Simulation summary

| Crystal | Space group | Case | Functional | Result | observed |
|---|---|---|---|---|---|
| monoclinic AlTlI4 | P21/c | Se substitutional on I (site 1 of 4), sublattice concentration 1/16 | HSE06 | a-axis lattice constant 8.063 Å; lattice constant b 8.512 Å; lattice parameter c 16.70 Å; average distance from the dopant site to its nearest neighbor 2.367 Å; change in average atomic volume 1.393 % | - |
| hexagonal SnSc4C2Se | P-6m2 | - | r²SCAN | a-axis lattice constant 3.443 Å; lattice parameter c 13.56 Å | - |
| hexagonal Ru2ZrBa3O9 | P63/mmc | Sb substitutional on Ru, sublattice concentration 1/4 | r²SCAN | a-axis lattice constant 5.828 Å; lattice parameter c 14.44 Å; average of the 6 shortest interatomic distances from the doping site 1.993 Å; change in average atomic volume 2.060 % | - |
| monoclinic Mo3WSe5Te3 | Pm | Bi substitutional on Te (site 2 of 3), sublattice concentration 1/6 | r2SCAN+D3(BJ) | a-axis lattice constant 5.847 Å; lattice constant b 3.385 Å; lattice parameter c 13.51 Å; average of the 3 shortest interatomic distances from the doping site 2.874 Å; change in average atomic volume -0.021 % | - |
| YScO3 | Pnma | Lu substituting for Sc, 1 in 8 | r²SCAN | a-axis lattice constant 5.732 Å; lattice constant b 7.957 Å; lattice parameter c 5.439 Å; average of the 6 shortest interatomic distances from the doping site 2.176 Å; change in average atomic volume 1.257 % | - |
| monoclinic WNb2HfC4 | Cm | - | r²SCAN | a-axis lattice constant 10.51 Å; lattice constant b 3.168 Å; lattice parameter c 5.493 Å; mass density 10.99 g/cm3; mean nearest-neighbour (NN) spacing 2.209 Å; β (conventional cell) 100.1 deg | - |
| FeV2O4 | Fd-3m | - | PBEsol | a-axis lattice constant 8.290 Å | a = 8.439 Å (spinel) |
| rhombohedral RuLa2BaO6 | R-3 | - | PBEsol | a-axis lattice constant 6.247 Å; lattice parameter c 13.80 Å | - |
| HfAg3S4 | P-43m | - | r²SCAN | a-axis lattice constant 6.108 Å | - |
| GaAl2AsSb2 | P3m1 | Zn substituting for Al (site 1 of 4), 1 in 16 | r²SCAN | a-axis lattice constant 4.221 Å; lattice parameter c 21.02 Å; average of the 4 shortest interatomic distances from the doping site 2.522 Å; change in average atomic volume -0.314 % | - |
| CoTeS | - | B substituting for S in a sheet, 1 in 12 | r²SCAN | a-axis lattice constant 3.369 Å; height difference Δz between the highest and lowest atoms 2.838 Å; average of the 3 shortest interatomic distances from the doping site 1.995 Å; per-atom area change ΔA/A0 0.307 % | - |
| orthorhombic AlGa7P6As2 | Cmm2 | Si substitutional on As, sublattice concentration 1/4 | r²SCAN | a-axis lattice constant 7.748 Å; lattice constant b 7.753 Å; lattice parameter c 11.11 Å; average of the 4 shortest interatomic distances from the doping site 2.397 Å; change in average atomic volume -0.170 % | - |
| MoSi7C8 | P3m1 | In substituting for Si (site 4 of 7), 14.3% In | r²SCAN | a-axis lattice constant 3.124 Å; lattice parameter c 21.38 Å; average of the 4 shortest interatomic distances from the doping site 2.166 Å; change in average atomic volume 6.079 % | - |
| tetragonal ordered Hg0.5Zn0.5S | P-4m2 | Cl substitutional on S, sublattice concentration 1/16 | r²SCAN | a-axis lattice constant 3.982 Å; lattice parameter c 5.818 Å; average of the 4 shortest interatomic distances from the doping site 2.753 Å; change in average atomic volume 2.218 % | - |
| NaGeBiTe3 | Cm | - | PBEsol | a-axis lattice constant 7.478 Å; lattice constant b 4.308 Å; lattice parameter c 11.13 Å; mass density 6.364 g/cm3; mean nearest-neighbour (NN) spacing 3.050 Å; average distance from Bi to its 6 nearest neighbors 3.114 Å | - |
| Ga8Se5S3 | P3m1 | Si substituting for Ga (site 3 of 8), 4.17% Si | r2SCAN+D3(BJ) | a-axis lattice constant 3.680 Å; lattice parameter c 31.57 Å; average of the 4 shortest interatomic distances from the doping site 2.368 Å; change in average atomic volume -0.881 % | - |